Calculations on the (111) surface of Sc6Tl2O (space group Fm-3m) with r²SCAN yield a surface energy of 1.1 J m⁻².
Calculations on the (110) ErOsIr surface (space group Imma, orthorhombic) with r²SCAN yield a surface energy of 2.3 J m⁻².
Calculations on the (2-1-12) Zn<sub>2</sub>Mn<sub>3</sub>Cr<sub>4</sub>GeSe<sub>3</sub>S<sub>5</sub> surface (space group P31m, trigonal) with r²SCAN yield a surface energy of 0.5 J m⁻².
Calculations on the (021) Co<sub>3</sub>Ni surface (space group Pmma, orthorhombic) with r²SCAN yield a surface energy of 2.4 J m⁻².
With r²SCAN, we obtain for the (21-30) Y<sub>3</sub>NiAl<sub>3</sub>Si<sub>2</sub> surface (space group P-62m, hexagonal) (no spin) a surface energy of 1.4 J m⁻².
With r²SCAN, we obtain for the (100) CoNi surface (space group Pmma, orthorhombic) a surface energy of 2.3 J m⁻².
Calculations on the (12-30) surface of Hf6NiAlSb (space group P-6) (no spin) with r²SCAN yield a surface energy of 2.0 J m⁻².
Calculations on the (110) Na<sub>3</sub>CuTa<sub>4</sub>O<sub>12</sub> surface (space group P4<sub>2</sub>/nmc, tetragonal) with r²SCAN yield a surface energy of 1.3 J m⁻².
With r2SCAN+rVV10, we obtain for the (100) NaCl-type ThC surface a surface energy of 1.1 J m⁻².
With r²SCAN, we obtain for the (101) TiRhAs surface (space group Pnma, orthorhombic) a surface energy of 1.8 J m⁻².
With r²SCAN, we obtain for the (010) surface of LaYScAlO6 (space group P-1) a surface energy of 1.4 J m⁻².
With PBEsol, we obtain for the (10-11) surface of LuIr3Ga2 (space group P6/mmm) a surface energy of 1.8 J m⁻².
Calculations on the (010) Hf<sub>3</sub>P surface (space group Cmcm, orthorhombic) with r²SCAN yield a surface energy of 2.0 J m⁻².
With r²SCAN, we obtain for the (001) MnFeB<sub>2</sub> surface (space group I4<sub>1</sub>md, tetragonal) a surface energy of 2.5 J m⁻².
With r²SCAN, we obtain for the (0001) Mg<sub>2</sub>Zn<sub>2</sub>InNS<sub>4</sub> surface (space group P3m1, trigonal) a surface energy of 1.4 J m⁻².
With r²SCAN, we obtain for the (112) ZrTe surface (space group I4<sub>1</sub>md, tetragonal) a surface energy of 1.1 J m⁻².
With r²SCAN, we obtain for the (118) Ta<sub>5</sub>Ga<sub>2</sub>N surface (space group I4/mmm, tetragonal) a surface energy of 2.0 J m⁻².
Calculations on the (101) PbGeO<sub>4</sub> surface (space group Pbcn, orthorhombic) with r²SCAN yield a surface energy of 1.1 J m⁻².
Calculations on the (010) surface of ZrNi2Be3 (space group Cmmm) (no spin) with r²SCAN yield a surface energy of 2.4 J m⁻².
Calculations on the (010) NbV<sub>2</sub>W<sub>7</sub> surface (space group P2/m, monoclinic) with r²SCAN yield a surface energy of 3.3 J m⁻².
Calculations on the (211) SiO<sub>2</sub> surface (space group Pn-3m, cubic) with r²SCAN yield a surface energy of 1.3 J m⁻². Measurements on SiO2 (phase not stated) find a mean surface energy of 0.307 J/m² (silica).
With r²SCAN, we obtain for the (001) Hf<sub>10</sub>NiSnSb<sub>4</sub> surface (space group I422, tetragonal) (no spin) a surface energy of 1.7 J m⁻².
Calculations on the (104) MnFe<sub>5</sub>RhPt surface (space group P4mm, tetragonal) with r²SCAN yield a surface energy of 2.2 J m⁻².
Calculations on the (201) Tl<sub>2</sub>Ge<sub>2</sub>O<sub>7</sub> surface (space group P4<sub>1</sub>2<sub>1</sub>2, tetragonal) with r²SCAN yield a surface energy of 0.9 J m⁻².
Calculations on the (110) surface of TmNi2RuBe2 (space group Cmmm) (no spin) with LDA yield a surface energy of 2.5 J m⁻².
With r²SCAN, we obtain for the (310) surface of Zr3NbO (space group Pm-3m) a surface energy of 1.9 J m⁻².
Calculations on the (221) PaNi<sub>2</sub>OsBe<sub>2</sub> surface (space group Cmmm, orthorhombic) (no spin) with r²SCAN yield a surface energy of 2.3 J m⁻².
Calculations on the (001) tetragonal perovskite SrTaO<sub>2</sub>N surface with r²SCAN yield a surface energy of 1.2 J m⁻².
Calculations on the (11-1) surface of NbW9 (space group P-1) with r²SCAN yield a surface energy of 3.8 J m⁻².
Calculations on the (0001) Cs<sub>3</sub>ScNb<sub>2</sub>O<sub>8</sub> surface (space group P-3m1, trigonal) with r²SCAN yield a surface energy of 0.3 J m⁻².
Calculations on the (210) PaHfN<sub>2</sub> surface (space group P4/mmm, tetragonal) with r²SCAN yield a surface energy of 1.7 J m⁻².
Calculations on the (11-20) Y<sub>3</sub>CoNi<sub>2</sub>Al<sub>3</sub> surface (space group P-62m, hexagonal) (no spin) with r²SCAN yield a surface energy of 1.5 J m⁻².